Simulation summary

At the r²SCAN+SOC level, IrTiSi in Pnma shows a DOS within ~0.4 eV of E_F of 0.610 states/eV per atom. According to v2-sregTM, PdCu4 in P42/m (+2.4% biaxial strain in the (001) plane, other dimensions held) has a DOS within ~0.4 eV of E_F of 0.325 states/eV per atom. According to BEEF-vdW, HfCoGe in Pnma has a DOS within ~0.4 eV of E_F of 0.735 states/eV per atom. According to r²SCAN+D3(BJ), ordered Hf0.4Zr0.6Se0.8Te1.2 in Cm (-4.5% uniaxial strain parallel to [100]) has a DOS within ~0.4 eV of E_F of 0.208 states/eV per atom, an E_strained − E_unstrained of 10.46 meV atom⁻¹ and a σ (uniaxial, tension positive) of -2.668 GPa.